{"compound": "Ga2In5P2As5", "space_group": "Cm", "system": "cadmium on the indium site (Cd_In) (site 1 of 5), site fraction 1/20", "method": "DFT (LDA)", "computed energy separation between the highest filled and lowest empty states [eV]": 0.000}
{"compound": "MoTa2Se4Te2", "space_group": "P3m1", "system": "chlorine on the tellurium site (Cl_Te) (site 2 of 2), site fraction 1/8", "method": "MS-PBEl", "remark": "doubtful: the cells may differ in a second way, such as a distortion that only some of them made, so their differences needn't come from the stated change", "D(E) averaged from about 0.4 eV below to about 0.4 eV above E_F [states/eV per atom]": 0.526}
{"compound": "Ag2MgSiTe4", "space_group": "I-42m", "method": "DFT (PBEsol)", "atomic volume [Å^3/atom]": 30}
{"compound": "MgLa2InN", "space_group": "P4/mmm", "system": "neutral Mg vacancy, 30-atom cell", "method": "rev-vdW-DF2", "D(E) averaged from about 0.4 eV below to about 0.4 eV above E_F [states/eV per atom]": 0.541}